Simulation summary

With r2SCAN ΔSCF, we obtain for F on O's site next to Sn on Ga's site in β-Ga2O3 [C2/m] (charge 0, on the O site with 3 Ga at 1.84 to 1.94 Å and the Ga site with 6 O at 1.94 to 2.07 Å, atom: Sn with 5 O at 2.12 to 2.37 Å and 1 F at 2.70 Å, part of the defect) (remark: such values missed their lab check, which had only other elements) a core-level Sn 3d binding-energy shift (relative to Sn on Ga's site at charge +1) of -1.70 eV, an initial-state part of the Sn 3d shift (relative to Sn on Ga's site at charge +1) of -1.17 eV and a final-state (screening) part of the Sn 3d shift (relative to Sn on Ga's site at charge +1) of -0.53 eV. With PBEsol ΔSCF on r2SCAN geometries, we obtain for the antimony-tin pair (Sb_Si–Sn_Ge) in zinc-blende SiGe [F4̄3m] (an ordered alloy, charge +1, atom: Sn with 3 Si at 2.53 Å and 1 Sb at 2.75 Å, part of the defect) (remark: such values missed their lab check, which had only other elements; the reference defect: metastable, as the same atoms form a lower defect; one k-point can split like atoms by about 0.3 eV) a core-level Sn 3d binding-energy shift (relative to Sn on Ge's site at charge 0) of 0.48 eV. Calculations on the niobium-tin pair (Nb_Hf–Sn_Hf) in monoclinic hafnium oxide (charge +1, atom: Sn with 7 O at 2.02 to 2.52 Å, part of the defect) with HSE06 ΔSCF on r2SCAN geometries (remark: such values missed their lab check, which had only other elements) yield a core-level Sn 3d binding-energy shift (relative to Sn on Hf's site at charge 0) of 0.18 eV. Calculations on the beryllium-tin pair (Be_C–Sn_C) in diamond (carbon) (charge 0, atom: Sn with 6 C at 1.96 to 2.30 Å and 1 Be at 2.06 Å, part of the defect) with HSE06 ΔSCF on r2SCAN geometries (remark: such values missed their lab check, which had only other elements; one k-point can split like atoms by about 0.3 eV) yield a core-level Sn 3d binding-energy shift (relative to Sn on C's site at charge 0) of 0.34 eV.